Crystal & System & Theory & Result \\
\hline
Ni(CO)4* ⟶ Ni(CO)3* + CO* on Al/Ni-terminated NiAl(110) with a CH3 areal density of 5.3 per nm² & 0.94 nm² cell & rev-vdW-DF2 & magnitude of the imaginary vibrational wavenumber at the saddle point, slab kept rigid 26 cm-1; net atomic Bader charges summed over the adsorbate in the transition state -1.13 e; ZPE correction to the forward barrier 0.00 eV \\
AlHI(ads) → AlH(ads) + I(ads) on IrAl(110) with mixed Al/Ir termination & - & rev-vdW-DF2 & magnitude of the imaginary vibrational wavenumber at the saddle point, slab kept rigid 40 cm-1; net atomic Bader charges summed over the adsorbate in the transition state 0.70 e \\